First-principles data

Compound  Symmetry  Case  Theory  Remark  Result  expt.
Hf$_{3}$CO$_{2}$  Immm  -1% (001) biaxial strain  HISS+SOC  -  volume 11.9 Å³/atom  -
SrMgZn$_{2}$Al$_{2}$  P$\bar{3}$m1  -  WC  -  volume 20.9 Å³/atom  -
ScAlN$_{2}$  P4/mmm  -  TASK  -  computed minimum direct band gap 1.533 eV  -
rock-salt ZnO  Fm$\bar{3}$m  +1.5% (110) biaxial strain  hybrid DFT (HSE06)  -  computed minimum direct band gap 3.484 eV  unstrained ZnO (hexagonal, P63mc): band gap = 3.3 eV
Mg$_{2}$PbSnS$_{4}$  Pmm2  -  DFT (PBEsol)  doubtful  direction-averaged optical dielectric constant 10.93; n$_{∞}$ (orientational average) 3.306  -
Mg2Pb2SSe3  P3m1  on the lattice of Mg2Hg2SSe3  hybrid DFT (HSE06)  -  computed band-gap energy 1.01 eV  -
PbCd$_{3}$Zn$_{2}$Se$_{6}$  Cm  -  DFT (PBEsol)  -  isotropic shear modulus μ (Hill approximation) 14.87 GPa; E$_{VRH}$ 40.11 GPa; ν (Hill average) 0.349; longitudinal acoustic velocity (polycrystalline average) 3.256 km s⁻¹; polycrystalline transverse sound velocity 1.569 km s⁻¹; Debye characteristic temperature from elastic data 176.5 K  -
Sc$_{2}$GaSi$_{2}$  P4/mbm  -  DFT (PBEsol)  -  lowest Γ-point phonon frequency excluding acoustic modes (imaginary reported as negative) 89.99 1/cm; phonon-induced electrical resistivity parallel to the basal plane at 300 K 25.99 μΩ·cm; phonon resistivity ρ$_{ph}$ parallel to c at T = 300 K 26.69 μΩ·cm; λ$_{ep}$ 0.281; mean free path l$_{e}$ of conduction electrons at 300 K 8.204 nm  -
BaMgAsBr  P4/nmm  +1% biaxial strain in the (110) plane  PET-OMAD-S (machine-learned potential)  -  volume 28.9 Å³/atom  -
InGa$_{3}$Al$_{2}$Sb$_{6}$  P3m1  -  DFT (r2SCAN)  -  heat of formation -0.22 eV/atom  -
ScRhNiIn  F$\bar{4}$3m  -  DFT (PBEsol)  -  heat of formation -0.61 eV/atom  -
YLi2RbCl6  R-3  +5.4% shear strain between [0001] and [1-100]  hybrid DFT (HSE06)  without LO-TO splitting  ω$_{max}$(Γ) 315 1/cm  -